DFT results

| crystal | symmetry | case | theory | remark | result |
|---|---|---|---|---|---|
| Ba3As2O6 | R-3m | - | DFT (r2SCAN) | - | magnetic moment 0.00 μB per atom |
| K2SeO3 | P-3 | (11-22) surface | r²SCAN+rVV10 | perhaps lowered by a distortion | specific surface energy 0.42 J m-2 |